1. cobalt tin niobium oxide (CoSnNbO6) (P42nm, #102): r²SCAN+U+rVV10 average volume per atom 10.8 Å³ per atom
2. LuSbO4 (C2/m), no spin: r2SCAN meta-GGA computed lowest direct bandgap 2.78 eV
3. Fe-Pt compound Fe4Pt (R-3m, #166), double counting: fixed, bands: r2scan, kelvin: 600: r²SCAN+DMFT at 600 K with a fixed double counting, paramagnetic paramagnetic DMFT band gap 0.0 eV, largest long-time local moment (z component, paramagnetic DMFT) 2.28 Bohr magnetons, largest instantaneous local magnetic moment along one axis from DMFT 2.61 Bohr magnetons
4. MnSb2Se5 (P1, #1): r²SCAN+rVV10 ΔHf -0.41 eV/atom